Within HSE06+D3, GaAlSbAs in R3m is found to have a theoretical E_g^dir of 0.35 eV, a theoretical band gap including spin-orbit coupling of 0.14 eV, a crystallographic density D_x of 4.86 g/cm3 and an energy relative to competing phases of 99 meV/atom.
Within HSE06+D3, BiSb3Se6 in R3m is found to have a theoretical E_g^dir of 0.19 eV, a crystallographic density D_x of 6.70 g/cm3 and an energy relative to competing phases of 19 meV/atom.